Simulation summary

compound	symmetry	method	calculated band gap [eV]
TiTa2Cr	P4/mmm	PBEsol+SOC	0.00